DFT results

Formula  Space group  Case  Theory  Remark  Result
BaNi4O8  R-3m, no. 166  nickel-site cobalt (site 1 of 2), dopant: Co, 6.25%  PBEsol  -  density of electronic states g(E) within roughly 0.4 eV on either side of the Fermi level 0.642 states/eV per atom; near-EF spin polarization 50.13 %; total magnetic moment per cell 6.926 μ_B; maximum spin magnetic moment on a single atom 0.720 μ_B
La6P2Se3Sn  P-1, no. 2  neutral phosphorus vacancy, supercell size: 36 atoms  AM05  -  density of electronic states g(E) within roughly 0.4 eV on either side of the Fermi level 0.468 states/eV per atom
GaIn5P2Sb4  P1, no. 1  indium-site tin (site 3 of 5), 1-in-10 replacement  r²SCAN  -  density of electronic states g(E) within roughly 0.4 eV on either side of the Fermi level 0.164 states/eV per atom
AuO2Pd  P6_3/mmc, no. 194  gold-site indium, 1-in-8 replacement  PBEsol  -  density of electronic states g(E) within roughly 0.4 eV on either side of the Fermi level 0.582 states/eV per atom
C2Co6GaMg  Fm-3m, no. 225  neutral magnesium vacancy, supercell size: 40 atoms  HSEsol  -  density of electronic states g(E) within roughly 0.4 eV on either side of the Fermi level 0.235 states/eV per atom; near-EF spin polarization 11.24 %; total magnetic moment per cell 34 μ_B; maximum spin magnetic moment on a single atom 1.626 μ_B
Heusler TiCo2Al  Fm-3m  Cu substituting for Ti, 25% Cu  LDA  -  density of electronic states g(E) within roughly 0.4 eV on either side of the Fermi level 0.703 states/eV per atom; total magnetic moment per cell 0.000 μ_B; maximum spin magnetic moment on a single atom 0.000 μ_B
dimolybdenum trioxide (Mo2O3)  R-3c, no. 167  -  PBEsol  -  density of electronic states g(E) within roughly 0.4 eV on either side of the Fermi level 0.175 states/eV per atom
IrOSc3  Cmcm, no. 63  -  TM  -  density of electronic states g(E) within roughly 0.4 eV on either side of the Fermi level 0.749 states/eV per atom
Hf5Ge3  P63/mcm  In substituting for Ge, 1 in 12  r2SCAN-L  -  density of electronic states g(E) within roughly 0.4 eV on either side of the Fermi level 0.501 states/eV per atom
SnTi6Zn  P4/mmm, no. 123  -  LDA  -  density of electronic states g(E) within roughly 0.4 eV on either side of the Fermi level 1.268 states/eV per atom
AlAuLu  P31m, no. 157  neutral aluminum interstitial, supercell size: 27 atoms  PBEsol  -  density of electronic states g(E) within roughly 0.4 eV on either side of the Fermi level 0.346 states/eV per atom
TaCu2Al  P4mm  neutral Ta-on-Al antisite, 32-atom cell  HSE06  -  density of electronic states g(E) within roughly 0.4 eV on either side of the Fermi level 0.312 states/eV per atom
Al3Hf4  Cmmm, no. 65  neutral hafnium vacancy (15-fold site), supercell size: 28 atoms  PBEsol  -  density of electronic states g(E) within roughly 0.4 eV on either side of the Fermi level 0.640 states/eV per atom
Y6RuGa2  P31m  neutral Y vacancy (12-fold site), 27-atom cell  HSEsol  doubtful: the average over energy may be far from the value at the Fermi level itself, and can even change the other way  density of electronic states g(E) within roughly 0.4 eV on either side of the Fermi level 0.746 states/eV per atom
CrInPd6  Pmmm, no. 47  indium-site aluminum, 1-in-4 replacement  r²SCAN  -  density of electronic states g(E) within roughly 0.4 eV on either side of the Fermi level 0.851 states/eV per atom; total magnetic moment per cell 0.001 μ_B; maximum spin magnetic moment on a single atom 3.405 μ_B
orthorhombic lanthanum titanium trioxide  -  titanium-site tin, 1-in-8 replacement  r²SCAN  doubtful: the cells may be in different spin or electronic states, so their differences needn't come from the stated change  density of electronic states g(E) within roughly 0.4 eV on either side of the Fermi level 0.509 states/eV per atom
CeIrIn5  P4/mmm  Sn substituting for In (12-fold site), 1 in 20  HSE12  -  density of electronic states g(E) within roughly 0.4 eV on either side of the Fermi level 0.296 states/eV per atom; near-EF spin polarization -3.51 %; total magnetic moment per cell 3.765 μ_B; maximum spin magnetic moment on a single atom 0.983 μ_B
Co4RhTi  F-43m, no. 216  neutral cobalt vacancy, supercell size: 24 atoms  optPBE-vdW  doubtful  density of electronic states g(E) within roughly 0.4 eV on either side of the Fermi level 1.293 states/eV per atom; near-EF spin polarization -56.10 %; total magnetic moment per cell 22.34 μ_B; maximum spin magnetic moment on a single atom 1.558 μ_B
PtCuZn3Sn2  P63/mmc  Mg substituting for Sn, 1 in 12  LDA  -  density of electronic states g(E) within roughly 0.4 eV on either side of the Fermi level 0.257 states/eV per atom
niobium(II) oxide (NbO)  Pm-3m, no. 221  niobium-site silver, 1-in-12 replacement  r²SCAN  -  density of electronic states g(E) within roughly 0.4 eV on either side of the Fermi level 0.387 states/eV per atom
CrHfN4VZr  Pmm2, no. 25  -  HISS  -  density of electronic states g(E) within roughly 0.4 eV on either side of the Fermi level 0.088 states/eV per atom; near-EF spin polarization -82.10 %; Γ-point frequency of the computational cell's topmost phonon branch 642.4 1/cm; maximum spin magnetic moment on a single atom 2.542 μ_B
Ir4ScY3  P4/mmm, no. 123  neutral scandium vacancy, supercell size: 32 atoms  HSE12s  doubtful  density of electronic states g(E) within roughly 0.4 eV on either side of the Fermi level 0.296 states/eV per atom
Pt2MgGa2  Cm  -  HSE06  -  density of electronic states g(E) within roughly 0.4 eV on either side of the Fermi level 0.289 states/eV per atom; Pt2Mg3–Pt2Ga3 mixing energy (P-3m1 endmembers as reference) -50.69 meV per atom
C4Ge4Si3Sn5  Cm, no. 8  -  mBEEF  -  density of electronic states g(E) within roughly 0.4 eV on either side of the Fermi level 0.059 states/eV per atom
BaAu3Ge  C2/m  Ni substituting for Au (4-fold site), 1 in 18  HSE06  -  density of electronic states g(E) within roughly 0.4 eV on either side of the Fermi level 0.320 states/eV per atom
Al9CoMo2  P1, no. 1  neutral aluminum vacancy (site 2 of 5), supercell size: 36 atoms  PBEsol  -  density of electronic states g(E) within roughly 0.4 eV on either side of the Fermi level 0.536 states/eV per atom
NiRu3W4  Fmmm, no. 69  -  PBEsol  -  density of electronic states g(E) within roughly 0.4 eV on either side of the Fermi level 0.726 states/eV per atom
La3Sb2Sn  Immm, no. 71  neutral interstitial oxygen atom, supercell size: 30 atoms  PBEsol  -  density of electronic states g(E) within roughly 0.4 eV on either side of the Fermi level 0.574 states/eV per atom
Ba4ZnIn2  I4/mmm  Al substituting for In, 1 in 8  r2SCAN+SOC  -  density of electronic states g(E) within roughly 0.4 eV on either side of the Fermi level 0.886 states/eV per atom
Cl6NbRb2  Fm-3m, no. 225  chlorine-site iodine, 1-in-24 replacement  r2SCAN+D3(BJ)-ATM  -  density of electronic states g(E) within roughly 0.4 eV on either side of the Fermi level 0.790 states/eV per atom
Ca3La5Se8  R-3m, no. 166  -  PBEsol+D3(BJ)  -  density of electronic states g(E) within roughly 0.4 eV on either side of the Fermi level 0.490 states/eV per atom
Ba8Pd2Pt3  C2/m, no. 12  -  r²SCAN  -  density of electronic states g(E) within roughly 0.4 eV on either side of the Fermi level 0.514 states/eV per atom